Computed values

We ran r2SCAN on PdNiIn2Sn4 (P-3m1) (remark: doubtful: it includes the strain energy of another functional's geometry) and found that its ΔEf is -0.19 eV atom⁻¹.
We ran LDA on monoclinic W3Mo intermetallic (P2/m, no. 10) (-0.75% uniaxial strain along [100]) and found that its atomic volume is 15.4 Å³ per atom.
We ran PBEsol on orthorhombic platinum palladium germanide (PtPdGe2) (Pmc2_1, no. 26) and found that its ΔEf is -0.51 eV atom⁻¹.
When SrCaH4 (Pmn21) is calculated with r2SCAN, the electron band mass is 0.91 mₑ.